Calculated properties

H/Si(111) (initially one H atop each surface Si) with 5.2 × 10¹⁴ cm⁻² of added HF, recoil ejection of H from the surface, 4.168 eV primary knock-on atom H, 1.44 Å deeper than the outermost atom, 1 H–Si bond to the slab, directed along the normal toward vacuum, 1.15 nm² cell, 0 K, one simulation by r2SCAN molecular dynamics → force pulling the H atom back toward the surface at 68.38 fs 0.01 eV/Å
α-cristobalite SiO₂(101) surface with a coverage of 4.9 F/nm², etch step (*O)2SiF2 + CF3(g) → (*O)SiF2• + *OCF3 (CF3• breaking the Si-O back bond, from the O side; once the site has reacted with 1 HF), computational cell spanning 1.63 nm² in the surface plane by r2SCAN+rVV10 (remark: not checked against measurements; other bonds change too) → ΔE (separated reactants → product) -0.16 eV
monoclinic O₂Zr, S at the O position (S(O)), charge +1, spin 1/2, on the O site with 3 Zr at a mean 2.09 Å, about C1 symmetry, nucleus: S with 2 O at 2.34 to 2.60 Å and 4 Zr at 2.45 to 2.94 Å, part of the defect and with the most spin by DFT-HSE06 (remark: this charge is never the stable one; the isotropic part lacks core polarization) → ³³S Fermi contact hyperfine coupling 28.0 MHz, uniaxial hyperfine constant (A∥ − a)/2 of sulfur-33 58.7 MHz
InAlP₂, P-4m2 phase, with 1.56% of P replaced by O (3.4 × 10^20 cm^-3), chemically ordered alloy, periodic neutral impurities, r2SCAN lattice of the undoped host, spin-orbit coupling neglected by DFT-r2SCAN (remark: not checked against measurements) → calculated second-lowest majority-spin impurity band in the forbidden gap, mean energy relative to the valence band edge 1.90 eV, calculated onset of the second-lowest majority-spin impurity band in the band gap above the VBM 1.81 eV, calculated E_top − E_VBM of the second-lowest majority-spin impurity band in the gap 2.08 eV, filling of the second-lowest majority-spin impurity band in the gap 0.0 %, fraction on the oxygen atom of the second-lowest majority-spin impurity band in the gap 4 %, fraction of the second-lowest majority-spin in-gap impurity band localized on the neighbors of O 48 %
O₄SiZr (I4₁/amd), Mo at the Si position (Mo(Si)), atoms exchanged with reservoirs of the pure elements by r2SCAN with HSE06 band edges (remark: not checked against measurements) → midgap formation energy 5.08 eV, thermodynamically stable charge state at E_F = E_VBM + E_g/2 1 e
heavily doped AlAs (F-43m) with 3.12% substitution of Al by Mg ([Mg] = 6.8×10²⁰ cm⁻³), non-SOC calculation, ordered array of neutral impurities, host at its undoped r2SCAN lattice constants by TASK on r2SCAN geometries (remark: the same calculation in HSE06 missed its lab check) → calculated doping-induced change in the separation of the host-like conduction and valence band edges -0.025 eV
bixbyite In2O3 (Ia-3), N on O's site next to Zn on In's site, charge +1, spin 1/2, on the In site with 6 O at a mean 2.19 Å, about C1 symmetry, nucleus: In with 5 O at 2.09 to 2.19 Å, 3.44 Å from the atom with the most spin by r2SCAN on HSE06 geometries (remark: the isotropic part lacks core polarization) → A_iso(¹¹⁵In) -8.36 MHz, anisotropic ¹¹⁵In hyperfine interaction constant b (A∥ = a + 2b) 1.51 MHz
gaseous AlI3, name: aluminium triiodide by binary-encounter-Bethe (BEB) theory on G0W0 levels//ωB97X-D3(BJ) (remark: not checked against measurements) → electron-impact total ionization cross section (TICS) at 10 eV 0.0345 Å², electron-impact total ionization cross section (TICS) at 12 eV 1.90 Å², electron-impact total ionization cross section (TICS) at 15 eV 5.90 Å², electron-impact total ionization cross section (TICS) at 20 eV 11.0 Å², electron-impact total ionization cross section (TICS) at 30 eV 16.6 Å², electron-impact total ionization cross section (TICS) at 50 eV 19.3 Å²
fluorine outdiffusion at the tungsten (110) surface, F_sub → F_ads between lowest-energy sites, starting depth ≤ 2.15 Å, weakest-bound of 6 adatoms per cell (10.5 nm⁻²), the rest coadsorbed by r2SCAN+rVV10 on rescaled rev-vdW-DF2 geometries (remark: not checked against measurements; the saddle leads to a state with another adatom moved) → effective barrier for the overall process, ZPE not included 0.12 eV
HfO₄Zr (Pc), Sc-F pair (Sc(Hf)–F(O)), ordered alloy, ground-state structure in each charge state by DD-r2SCAN (remark: not checked against measurements) → trace of the relaxation volume tensor for q = -2, E_F at the VBM 6.4 Å³, relaxation volume at charge -2, Fermi level at the bottom of the conduction band 2.1 Å³, strain derivative of the defect formation energy, dE_f/dε, for biaxial tension in the (001) plane, q = -2, E_F at the VBM -42 meV/%, strain sensitivity of the charged-state formation energy at the VBM, q = -2, uniaxial tensile stress along [100], signed per unit tensile strain 47 meV/%
a-GaZnO (Ga:Zn = 1:1), O atom (bonded to 1 Ga and 2 Zn at 1.80 to 1.95 Å) (the 3rd highest in coupling of 3 such), melt-quench model no. 6, without defects by DFT-r2SCAN (remark: such values missed their lab check; a learned potential made the glass) → oxygen-17 quadrupolar coupling C_Q 4.19 MHz, EFG asymmetry parameter η 0.58
surface step CCCHCHO* + O* → CCCHCO* + OH* on the (100) face of iridium by harmonic transition-state theory on rev-vdW-DF2 (remark: this method missed its lab check on barriers) → log10 of the forward rate constant in s⁻¹ at 200 °C, per site at unit coverages -0.3, log10 of the forward rate constant in s⁻¹ at 300 °C, per site at unit coverages 2.0, log10 of the forward rate constant in s⁻¹ at 400 °C, per site at unit coverages 3.7, common logarithm of the rate constant of the back reaction in s⁻¹ per site, at 300 °C and unit coverages -1.0